DFT results

formula  system  method  remark  In 3d chemical shift in binding energy, referenced to the average of all In sites in the defect-free film [eV]
reduced-density amorphous InGaZnO$_4$ (ρ = 5.53 g cm⁻³)  In atom (with a share of the trapped electrons; neighbours O at 2.12, 2.20 and 2.20 Å; nearest metal In at 2.88 Å; 5.23 Å from the defect) at interstitial H (charge -1; as a hydroxyl; nearest metals In at 2.5 Å, Ga at 2.5 Å, Ga at 2.6 Å, Zn at 2.6 Å and In at 3.1 Å)  HSE06 ΔSCF on r2SCAN geometries  not checked against measurements; a learned potential made the glass; metals trap two of the electrons, and in HSE06 such forms are almost never as stable as charge +1; includes a lasting rearrangement of the glass; without the cell's charged background, about 0.2 eV higher per unit of positive charge  -0.41